{"compound": "C₅Si₃W₂", "space_group": "Imm2", "method": "DFT-LDA", "formation energy per atom [eV/atom]": 0.4}
{"compound": "GdNiPb₂", "space_group": "P4/nmm", "method": "PET-OMat-S (machine-learned potential)", "formation energy per atom [eV/atom]": -0.3}
{"compound": "Cd₄PbSe₂Te₃", "space_group": "I4̄m2", "method": "AM05", "remark": "doubtful: it includes the strain energy of another functional's geometry", "formation energy per atom [eV/atom]": -0.3}
{"compound": "As₃Sc₂Zr", "space_group": "I4/mmm", "method": "LAK", "remark": "doubtful: it includes the strain energy of another functional's geometry", "formation energy per atom [eV/atom]": -1.3}